First-principles data

Formula  Case  Functional  Remark  Result
Al3Sc(132)  L12 structure, unreconstructed, vicinal to (111), second lowest-energy edge termination in PBEsol at midway chemical potentials, whose least coordinated atom is Al with 6 neighbours, with 0.33 fewer Sc atoms per period than the crystal and its terraces would have  DFT (PBEsol)  not checked against measurements  surface energy per unit area (chemical potentials midway between the pure elements' limits) 1.73 J/m²
amorphous SiO2 surface bearing 4.1 OH groups per nm²  reaction O-[C5H13O2Si]* + RuCp2 → O-Ru(C5H5)* + [C5H13O2Si]C5H5 (RuCp2 = bis(cyclopentadienyl)ruthenium) at a full inhibitor layer of trimethoxy(propyl)silane (bound by Si(nPr)(OMe)3 + H* → SiC5H13O2* + CH4O; 2.8 per nm²), less one molecule per cell,, 1.45 nm² cell  rev-vdW-DF2//r2SCAN+rVV10  not checked against measurements; one patch of a glass that a learned potential made; the slab has a lower form  adsorbed-product state energy with respect to the isolated reactants 3.01 eV
dissociation of adsorbed SiI4 into adsorbed SiI3 and I on the Co/Si-terminated CoSi(100) surface  -  RPBE//rev-vdW-DF2  an adsorbate has partly split; further bonds break past the saddle  activation barrier relative to the adsorbed reactant 0.01 eV
InGaZnO4 with an amorphous structure  O atom (neighbours Zn at 2.02 Å (which has 3 O), Zn at 2.03 Å (4 O), In at 2.16 Å (6 O), In at 2.17 Å (6 O); 2.52 Å from the defect) at an O vacancy (charge 0; the missing O was bonded to 1 Ga and 2 Zn; nearest metals Ga at 1.5 Å, Zn at 1.5 Å, Zn at 2.2 Å, Ga at 3.2 Å and Ga at 3.6 Å)  HSE06 on r2SCAN geometries  such values missed their lab check; a learned potential made the glass  ¹⁷O C_Q -2.88 MHz; asymmetry parameter η of the electric field gradient tensor 0.66